{"compound": "Ru3Co", "space_group": "C2/m, no. 12", "method": "LDA", "density of states N(E) averaged over approximately EF ± 0.2 eV [states/eV per atom]": 1.049}